First-principles data

According to HSE, ZnPbF6 (space group R-3) has a computed E$_{gap}$ of 4.01 eV.
At the HSE level, Sr$_{5}$CaAg$_{4}$Zn$_{2}$ (space group C2/m) (at 2 GPa) shows a computed E$_{gap}$ of 0.00 eV.
At the HSE level, Ru$_{3}$Pd$_{3}$Ge$_{2}$Si (space group P-6) shows a computed E$_{gap}$ of 0.00 eV.
According to DFT-LDA, wurtzite AlSb (space group P6$_{3}$mc) (-0.75% biaxial strain in the (0001) plane) has a computed E$_{gap}$ of 0.99 eV. Experimentally, unstrained AlSb (F-43m) has a band gap of 1.6 eV (300 K).